Calculated properties

Ge(SiH3)2(OH)-GeH3/OH⁻ etch reaction (SiGe cluster model, Ge-Ge bond breaking, aqueous), microsolvated by 3 extra waters, 1 mol/L etchant, associative route / ωB97M-V/C-PCM//B3LYP-D4 (remark: this method missed its lab check) / Gibbs energy of the product complex relative to the separated reactants (25 °C) 20.8 kJ/mol
wet-etch step in which aqueous HF2⁻ breaks the Ti-O bond of the TiO2 cluster model Ti(OH)2F-OTi(OH)3, pathway with the entering group first bound to the metal, at 1 M etchant with 3 more explicit waters / LC-ωPBE-D3(BJ)/SMD//B3LYP-D4 (remark: this method missed its lab check; includes the metal's uptake of water; the metal may hold too few waters; forms with a further bridge, which can be much lower, were left out) / Gibbs energy of the product complex relative to the separated reactants (25 °C) -41.8 kJ/mol
aqueous cleavage of the Si-O bond of Si(OSi(OH)3)(OH)2-OSi(OH)3 (a cluster model of SiO2) by HF with H3O⁺, microsolvated by 3 additional H2O, c(preassociated etchant) = 1 mol/L, associative path / r2SCAN-D4/SMD//B3LYP-D4 (remark: this method missed its lab check) / Gibbs energy of the product complex relative to the separated reactants (25 °C) -1.0 kJ/mol
the aqueous cleavage of the Si-Si bond of Si(OH)3-SiH2OH (a cluster model of silicon) by water, 3 further explicit waters, in pure water, associative path / PBE0-D3(BJ)/SMD//B3LYP-D4 (remark: this method missed its lab check) / Gibbs energy of the product complex relative to the separated reactants (25 °C) -104.1 kJ/mol
scission by HF(aq) with CH3COOH(aq) of the Si–N bond in the Si(NH2)3-NHSiH3 cluster model of SiN_x, microsolvated by 3 additional H2O, c(preassociated etchant) = 1 mol/L, associative path / PBE0-D3(BJ)/SMD//B3LYP-D4 (remark: this method missed its lab check) / Gibbs energy of the product complex relative to the separated reactants (25 °C) -97.6 kJ/mol
the aqueous cleavage of the Si-N bond of Si(OH)3-NHSi(OH)3 (a cluster model of silicon nitride) by F⁻, 3 further explicit waters, etchant at 1 mol/L, associative path / ωB97M-V/SMD//B3LYP-D4 (remark: this method missed its lab check) / Gibbs energy of the product complex relative to the separated reactants (25 °C) -12.4 kJ/mol
aqueous cleavage of the Si-O bond of Si(OSi(OH)3)2F-OSi(OH)3 (a cluster model of SiO2) by HF, microsolvated by 3 extra waters, 1 mol/L etchant, associative route / ωB97M-V/C-PCM//B3LYP-D4 (remark: this method missed its lab check) / Gibbs energy of the product complex relative to the separated reactants (25 °C) 16.6 kJ/mol
the aqueous cleavage of the Si-N bond of Si(OSiH3)3-NHSiH3 (a cluster model of silicon oxynitride) by HF2⁻, 3 further explicit waters, etchant at 1 mol/L, associative path / LC-ωPBE-D3(BJ)/SMD//B3LYP-D4 (remark: this method missed its lab check) / Gibbs energy of the product complex relative to the separated reactants (25 °C) -9.1 kJ/mol
wet-etch step in which H3PO4 in water breaks the Si-O bond of the SiO2 cluster model Si(OSiH3)3-OH, microsolvated by 3 extra waters, 1 mol/L etchant, associative route / ωB97M-V/SMD//B3LYP-D4 (remark: this method missed its lab check) / Gibbs energy of the product complex relative to the separated reactants (25 °C) 13.7 kJ/mol
aqueous-phase rupture of the Si–O linkage by H2O in gallium silicate modeled as the cluster Si(OH)3-OGa(OH)2(H2O), neat H₂O, associative path, 3 added explicit H₂O / PBE0-D3(BJ)/SMD//B3LYP-D4 (remark: this method missed its lab check; includes the metal's uptake of water; the metal may hold too few waters; forms with a further bridge, which can be much lower, were left out) / Gibbs energy of the product complex relative to the separated reactants (25 °C) -4.7 kJ/mol
aqueous cleavage of the Si-H bond of Si(OSiH3)3-H (a cluster model of silicon's native oxide) by OH⁻ with N(CH3)4⁺, microsolvated by 3 additional H2O, c(preassociated etchant) = 1 mol/L, associative path / LC-ωPBE-D3(BJ)/SMD//B3LYP-D4 (remark: this method missed its lab check) / Gibbs energy of the product complex relative to the separated reactants (25 °C) -97.8 kJ/mol
Si–Si bond scission by OH⁻ in water for the silicon model cluster Si(OH)3–SiH2OH, microsolvated by 3 extra waters, 1 mol/L etchant, associative route / LC-ωPBE-D3(BJ)/SMD//B3LYP-D4 (remark: this method missed its lab check) / Gibbs energy of the product complex relative to the separated reactants (25 °C) -138.7 kJ/mol
the aqueous cleavage of the Ge-Si bond of Ge(OH)3-SiH3 (a cluster model of SiGe) by F⁻, 3 further explicit waters, etchant at 1 mol/L, associative path / DLPNO-CCSD(T)/CBS//B3LYP-D4 plus ωB97M-V/SMD solvation (remark: this method missed its lab check) / Gibbs energy of the product complex relative to the separated reactants (25 °C) 8.0 kJ/mol
the aqueous cleavage of the Si-Si bond of Si(SiH3)2(OH)-SiH3 (a cluster model of silicon) by water (helped by ethylenediamine), 3 further explicit waters, etchant at 1 mol/L, associative path / ωB97M-V/SMD//B3LYP-D4 (remark: this method missed its lab check) / Gibbs energy of the product complex relative to the separated reactants (25 °C) -82.2 kJ/mol
aqueous Si-O scission with F⁻ as the etching species (Si(OH)F2-OSi(OH)3 cluster for SiO2), microsolvated by 3 extra waters, 1 mol/L etchant, associative route / ωB97M-V/C-PCM//B3LYP-D4 (remark: this method missed its lab check) / Gibbs energy of the product complex relative to the separated reactants (25 °C) -24.5 kJ/mol
aqueous-phase OH⁻-induced scission of the silicon–nitrogen bond in SiH(NH2)2-NHSiH3 (a cluster representing hydrogen-rich nitride or polysilazane), microsolvated by 3 extra waters, 1 mol/L etchant, associative route / LC-ωPBE-D3(BJ)/SMD//B3LYP-D4 (remark: this method missed its lab check) / Gibbs energy of the product complex relative to the separated reactants (25 °C) -21.8 kJ/mol